formula & space group & system & method & remark & surface energy [J/m2] \\
\hline
Na₂ClBr & R-3m & (10-10) surface, 10.8 Å film & GGA-PBE & - & 0.4 \\
Ga₃InAl₂Sb₆ & P31m & (10-10) surface, 19.7 Å film & PW91 & doubtful: it includes the strain energy of another functional's geometry & 0.4 \\
Sn₂CuAu & Pnnm & (001) surface, 4.3 Å film & SevenNet-l3i5 (machine-learned potential) & - & 0.5 \\
Al₃PN₂ & Cmc2₁ & (110) surface, 15.1 Å film & DFT-LDA & doubtful: it includes the strain energy of another functional's geometry & 1.5 \\
orthorhombic PdGe & - & (001) surface, 9.3 Å film & GGA-PBEsol & - & 1.4 \\
GaIn₂PAs₂ & P3m1 & (11-20) surface, 8.4 Å film & GGA-PBEsol & doubtful: it includes the strain energy of another functional's geometry & 0.6 \\
MoAl12 & Im-3 & (001) surface, 7.6 Å film & PET-OMAD-S (machine-learned potential) & - & 1.3 \\
BaFe2PAs & I4mm & (100) surface, 3.8 Å film & WC & doubtful: it includes the strain energy of another functional's geometry & 1.6 \\
L12 Ag₃Au & - & (111) surface, 7.0 Å film & LDA (VWN) & doubtful: it includes the strain energy of another functional's geometry & 1.2 \\
In₂NP & P3m1 & (11-20) surface, 7.6 Å film & PBE+D3(BJ) & doubtful: it includes the strain energy of another functional's geometry & 0.6 \\
ScGaN2 & Pmn21 & (100) surface, 5.0 Å film & PET-OMAD-S+D3(BJ) (machine-learned potential) & - & 2.0 \\
Cs2Ni3Se4 & Fmmm & (110) surface, 5.4 Å film & GGA-PBE & - & 0.6 \\
Si₃CGe₂ & I-4m2 & (100) surface, 7.2 Å film & PET-OMAD-S (machine-learned potential) & - & 1.1 \\
BeGeAs₂ & R3m & (11-20) surface, 5.8 Å film & GGA-PBEsol & doubtful: it includes the strain energy of another functional's geometry & 0.9 \\
MoW & Pmmm & (001) surface, 15.6 Å film & PW91 & doubtful: it includes the strain energy of another functional's geometry & 3.0 \\
HfO₂ & Pbca & (001) surface, 5.0 Å film & SevenNet-l3i5 (machine-learned potential) & - & 1.5 \\
TaNSe & P2₁/c & (001) surface, 11.2 Å film & PET-OMat-S (machine-learned potential) & - & 0.9 \\
FeB-type TiSi & - & (001) surface, 10.0 Å film & PBE+D2 & doubtful: it includes the strain energy of another functional's geometry & 2.9 \\
orthorhombic PdSi & - & (100) surface, 11.1 Å film & GGA-PBEsol & - & 1.8 \\
corundum-type Ga₂O₃ & - & (0001) surface, 6.7 Å film & rVV10 & doubtful: it includes the strain energy of another functional's geometry & 1.4 \\
InCuNi & P3m1 & (11-20) surface, 8.4 Å film & MACE-MPA-0 (machine-learned potential) & - & 1.1 \\
Cd₂P₃I & C2/c & (001) surface, 3.7 Å film & GGA-PBE & doubtful: it includes the strain energy of another functional's geometry & 0.3 \\
WGe2 & I4/mmm & (100) surface, 6.7 Å film & PET-MAD-S 1.6 (machine-learned potential) & - & 2.1 \\
SnFeRu₂ & Fm-3m & (110) surface, 8.7 Å film & GGA-PBEsol & - & 2.1 \\